[r²SCAN+rVV10] one platinum atom on an unsupported GaS monolayer with one sulfur vacancy on the upper side (remark: this method missed its lab check; the path crosses beside the opening): energy relative to the free atom (at the transition state for passing through) = -2.95 eV, energy relative to bulk Pt (at the transition state for passing through) = 3.16 eV, energy relative to an adatom on the pristine sheet (at the transition state for passing through) = 0.66 eV